Calculated properties

Calculations on NbW2C2 in R-3m with PBEsol yield an atomic volume of 11.8 Å³/atom.

Calculations on rhombohedral F₆SrV in R-3m ((11-20) plane strained biaxially by -1%) with HSE06 yield a lowest zone-center optical phonon frequency (negative if imaginary) of 21.59 1/cm.